With DFT-LDA, we obtain for triclinic AuBiSbF₁₂ (space group P1, #1) (remark: doubtful: it includes the strain energy of another functional's geometry) an AuSb₂F₁₂–AuBi₂F₁₂ mixing energy (P-1 endmembers as reference) of 50.40 meV/atom.